{"formula": "rhombohedral perovskite KNbO₃", "xc": "r2SCAN meta-GGA", "energy separation ΔE to the next valence band [eV]": 0.02}
{"formula": "C₂₈H₂₀N₆", "sg": "P1̄", "xc": "r2SCAN+rVV10", "energy separation ΔE to the next valence band [eV]": 0.28}
{"formula": "CsPr(SeO₄)₂", "sg": "P3̄", "xc": "r2SCAN meta-GGA", "energy separation ΔE to the next valence band [eV]": 0.00}
{"formula": "C₁₄H₉Cl₃N₂OS", "sg": "P1̄", "xc": "r2SCAN+rVV10", "energy separation ΔE to the next valence band [eV]": 0.00}
{"formula": "ErYMgS₄", "sg": "Imma", "xc": "r2SCAN meta-GGA", "energy separation ΔE to the next valence band [eV]": 0.00}
{"formula": "Sr₅As₂P₆", "sg": "C2/m", "xc": "r2SCAN+rVV10", "energy separation ΔE to the next valence band [eV]": 0.19}
{"formula": "Rb₄At₃Br", "sg": "Cmmm", "xc": "r2SCAN+rVV10", "energy separation ΔE to the next valence band [eV]": 0.00}
{"formula": "C12H14AgN7O3", "sg": "C2/c", "xc": "r2SCAN+rVV10", "energy separation ΔE to the next valence band [eV]": 0.20}
{"formula": "Rb₂Cd₃O₄", "sg": "C2/c", "xc": "r2SCAN meta-GGA", "energy separation ΔE to the next valence band [eV]": 0.00}
{"formula": "C₉H₁₄Cl₂OTi", "sg": "P2₁", "xc": "r2SCAN+rVV10", "energy separation ΔE to the next valence band [eV]": 0.00}
{"formula": "C₁₁H₁₆Cl₂HgN₄", "sg": "P1̄", "xc": "r2SCAN+rVV10", "energy separation ΔE to the next valence band [eV]": 0.00}
{"formula": "NaSmTe₂", "sg": "R3̄m", "xc": "r2SCAN+rVV10", "energy separation ΔE to the next valence band [eV]": 0.00}
{"formula": "Na2Ca(SO4)2", "sg": "C2/c", "xc": "r2SCAN meta-GGA", "energy separation ΔE to the next valence band [eV]": 0.00}
{"formula": "Zn2In2S5", "sg": "R3m", "xc": "r2SCAN+rVV10", "energy separation ΔE to the next valence band [eV]": 0.00}
{"formula": "K4Ta2S11", "sg": "P-1", "xc": "r2SCAN+rVV10", "energy separation ΔE to the next valence band [eV]": 0.00}
{"formula": "NaCaZnScSi₄O₁₂", "sg": "C2", "xc": "r2SCAN meta-GGA", "energy separation ΔE to the next valence band [eV]": 0.22}
{"formula": "Rb₅PTe", "sg": "P4/mmm", "xc": "r2SCAN+rVV10", "energy separation ΔE to the next valence band [eV]": 0.36}
{"formula": "MgGeN₂", "sg": "Cm", "xc": "r2SCAN meta-GGA", "energy separation ΔE to the next valence band [eV]": 0.67}
{"formula": "La₃BeScS₇", "sg": "P6₃", "xc": "r2SCAN meta-GGA", "energy separation ΔE to the next valence band [eV]": 0.00}
{"formula": "alpha-NbO₂", "xc": "r2SCAN meta-GGA", "energy separation ΔE to the next valence band [eV]": 0.00}
{"formula": "C₁₄H₉BrN₂O₂", "sg": "P2₁", "xc": "r2SCAN+rVV10", "energy separation ΔE to the next valence band [eV]": 0.00}
{"formula": "scheelite-type NaErW₂O₈", "sg": "I4̄", "xc": "r2SCAN meta-GGA", "energy separation ΔE to the next valence band [eV]": 0.00}
{"formula": "Cs₄AgBr₂Cl", "sg": "P2/m", "xc": "r2SCAN+rVV10", "energy separation ΔE to the next valence band [eV]": 2.31}
{"formula": "TiFe₃Si₂", "sg": "P3̄m1", "xc": "r2SCAN meta-GGA", "energy separation ΔE to the next valence band [eV]": 0.15}